crystal	space group	method	result
cubic HfV2O7	Pa-3, #205	r2SCAN meta-GGA	hole self-trapping energy 0.54 eV; depth of the self-trapped hole's level 1.34 eV
(010)-oriented InGaTe3 surface	Cc, #9	r²SCAN+rVV10	ionization energy 5.24 eV